diamond cubic elemental silicon, substitutional tin atom by r2SCAN with HSE06 band edges -> only stable charge state q 0.00 e
bare TiN(100) vs. amorphous SiO2 (4.1 OH nm⁻²), initial uptake of bis(tert-butylimido)bis(dimethylamido)molybdenum after the inhibitor 3-hexyne (100 Pa; a full layer wherever it stays), precursor supplied at 10 Pa by transition-state theory on rev-vdW-DF2//r2SCAN+rVV10 (no better than guessing on published processes) (remark: this method missed its lab check on sticking probabilities; first steps on ideal surfaces, not a film's selectivity; one patch of a glass that a learned potential made; the limits are for a further step that takes 1 s or no time; the slab has a lower form; this approach missed its lab check on selectivity; uptake on SiO2 may be too high; uptake on TiN(100) is rough) -> lower bound of log10 of the TiN(100)-to-SiO2 uptake-rate ratio at 350 °C -28.8, upper bound on log10(r_TiN(100)/r_SiO2) at 350 °C -26.3
BH3* + Cl* -> BH2* + HCl* on Cu (111) by rev-vdW-DF2 -> breaking B-H bond distance at the TS 1.93 angstrom, H-Cl bond length in the transition state (forming bond) 1.48 angstrom, modulus of the imaginary harmonic frequency of the transition structure on a rigid slab 537 1/cm, Bader charge on the adsorbate in the transition state (net) -0.42 e, ZPE(TS) − ZPE(reactant state) -0.14 eV
scandium trialuminide (Al3Sc) (Pm-3m, No. 221), freestanding [111]-oriented nanowire, 0.78 nm in diameter,, wire stoichiometry Al15Sc5, 20 atoms in the 1D unit cell by r2SCAN (remark: not checked against measurements; magnetic here, unlike the bulk, perhaps spuriously) -> energy per atom relative to the bulk crystal at 0 K 0.922 eV per atom, excess energy per unit nominal surface area at 0 K 1.70 J m-2
the reaction OSiO* → SiO* + O* on Si-terminated NiSi2(111) by harmonic transition-state theory on optB88-vdW//rev-vdW-DF2 (remark: the same calculation in rev-vdW-DF2 missed its lab check on barriers) -> log10(k1/s⁻¹), forward step, T = 200 °C -5.2, log10(k1/s⁻¹), forward step, T = 300 °C -1.9, log10(k1/s⁻¹), forward step, T = 400 °C 0.5, log10(k_rev/s⁻¹) at 300 °C, per site at unit coverages 8.2
nitrogen incorporated in place of oxygen in the amorphous In2O3 network, charge +1, as N bonded to an O, with O bonded to In at 2.23 Å, In at 2.24 Å, and N bonded to In at 2.10 Å, In at 2.18 Å, In at 2.29 Å by r2SCAN (remark: a learned potential made the glass) -> O–N bond distance 1.487 angstrom, largest harmonic vibrational wavenumber with only the defect atoms free to move 820 1/cm, Bader charge q_Bader of that O -0.88 e, Bader charge q_Bader of that N -0.83 e
amorphous InGaZnO4 surface with OH at an areal density of 6.9 nm⁻², surface Ga atom (bonded to 3 O, and to N of the adsorbate; 1.2 Å below the adsorbate-free surface's top heavy atom) beside the adsorbed product of the step O-Zr(NEtMe)3* + H2O → O-Zr(NEtMe)2(OH)* + HNEtMe (earlier: Zr(NEtMe)4 binds at O-H and loses NEtMe as HNEtMe), adsorbate coverage of 0.86 per nm² by PBEsol ΔSCF on r2SCAN+rVV10 geometries (remark: its lab check passed, but had no case like this; one small patch, and a learned potential made the glass; the surface is metastable, as it has a lower form; its calibration, in a metal, may not carry over; the product may have lower forms) -> Ga 2p3/2 core-electron binding energy (CEBE) from the adsorbate-free substrate's vacuum level on a scale anchored to one measured line 1121.85 eV
amorphous gallium zinc oxide with an atomic Ga:Zn ratio of 1:5, O atom (bonded to 4 Zn; 3.47 Å from the defect) at an O vacancy (charge 0; the missing O was bonded to 1 Ga and 3 Zn; nearest metals Zn at 1.3 Å, Zn at 1.6 Å, Zn at 1.8 Å, Ga at 2.3 Å and Zn at 3.3 Å) by HSE06 on r2SCAN geometries (remark: such values missed their lab check; a learned potential made the glass) -> C_Q(¹⁷O) -3.99 MHz